ZrSnPt₂S₈ [C2/m] (lattice fixed to that of TiSnPt₂S₈) was studied in DFT-PBEsol, where its CBM effective mass equals 0.34 mₑ. AcCuTeO₆ [P312] was studied in N12-SX, where its magnetic moment per atom equals 0.22 Bohr magnetons per atom. Within DFT (r2SCAN), Au₃AgIn₃Sb₂ [I4̄m2] is found to have a DOS within ~0.2 eV of E_F of 0.269 states/eV per atom. Sr₂PtI [P2₁/m] was studied in MS1 (remark: doubtful: it includes the strain energy of another functional's geometry), where its formation energy equals -1.10 eV per atom. B₄NP₂As [Pmm2] was studied in rev-vdW-DF2 (remark: without LO-TO splitting), where its ω_max(Γ) equals 1143 cm^-1. Zr₄NiGa [P4/mcc] (at a pressure of 6 GPa) was studied in DFT (r2SCAN), where its 589 nm reflectivity equals 60.08 %, its refractive index at 589 nm equals 2.750, its k at 589 nm equals 3.674, its refractive index at 193 nm equals 1.655 and its k at 193 nm equals 2.191. Within hybrid DFT (HSE06), Ba₂ZrGeO₆ [P4/mmm] (ordered, space group P4/mmm, 67% unlike pairs) is found to have a calculated band gap E_g of 4.51 eV. SrZnO₂ [R3̄m] (biaxial ε_∥ = -1%, (101̄0) plane) was studied in hybrid DFT (HSE06), where its cell parameter a equals 3.846 angstrom, its lattice parameter c equals 17.84 angstrom, its calculated density equals 4.075 g/cc, its average nearest-neighbour interatomic distance equals 1.941 angstrom, its minimum first-shell distance around O equals 1.748 angstrom and its maximum distance from O to its first-shell neighbors equals 1.748 angstrom. Ba₃Ga₂O₆ [I4/mmm] was studied in SCAN, where its CBM effective mass equals 0.37 mₑ. Ga₅AlN₄Sb₂ [P3m1] was studied in DFT-PBEsol, where its cell volume per atom equals 15.9 Å^3/atom. Ba₂IrCuZn₄ [Amm2] was studied in SOGGA (remark: doubtful: it includes the strain energy of another functional's geometry), where its formation energy equals -0.15 eV per atom. Pb₂SnZrO₆ [P4/mmm] was studied in MACE-MPA-0 (machine-learned potential), where its formation energy equals -2.02 eV per atom. TaAs₂ [C2/m] was studied in DFT (r2SCAN), where its minimum first-shell distance around As equals 2.431 angstrom and its maximum distance from As to its first-shell neighbors equals 2.878 angstrom. Within DFT-PBEsol, Pd4HgO8 [R-3m] (on the lattice of Pd4ZnO8) is found to have a DOS within ~0.4 eV of E_F of 0.635 states/eV per atom. Within DFT-PBEsol, PdPt₃In₄ [Im3̄m] is found to have a cell volume per atom of 17.4 Å^3/atom. Within DFT-PBEsol, Ga4AlInN6 [Cmmm] (remark: without LO-TO splitting) is found to have an ω_max(Γ) of 674 cm^-1. Within BEEF-vdW, Pt₃Ni₅ [P4/mmm] is found to have a calculated band gap E_g of 0.00 eV. Hf3Mn2Ag [P4/mmm] (at 5 GPa) was studied in HSEsol, where its calculated band gap E_g equals 0.00 eV. Within DFT (r2SCAN), MoPd₄ [I4/m] is found to have a cell volume per atom of 14.9 Å^3/atom. Ga₂YB₂N₅ [R3m] was studied in PET-MAD-S 1.6 (machine-learned potential), where its min. optical phonon freq. at Γ (imag. as negative) equals -86.06 cm^-1. Within PET-OMAD-S (machine-learned potential), SrCuPb [P6₃/mmc] (remark: doubtful: it relaxed to a cell whose proportions differ from the given one's by over 8%) is found to have a polycrystalline shear modulus in the Voigt-Reuss-Hill approximation of 10.27 GPa, a VRH Young's modulus of 28.06 GPa, a second-order elastic constant C11 of 67.55 GPa, a second-order elastic constant C12 of 56.28 GPa, a second-order elastic constant C13 of 28.95 GPa and a second-order elastic constant C33 of 26.86 GPa. Within HSE06+D3, SnTeS₄ [P2/m] ([100]–[010] shear strain: +1.5%) is found to have a calculated band gap E_g of 1.33 eV. Within PET-OMat-S (machine-learned potential), Ag5Al2 [I4/mmm] (at 5 GPa) is found to have a cell volume per atom of 16.2 Å^3/atom. Within DFT (LDA), FePt₆Ni [P4/mmm] (biaxial ε_∥ = +2%, (001) plane) is found to have a magnetic moment per atom of 0.57 Bohr magnetons per atom.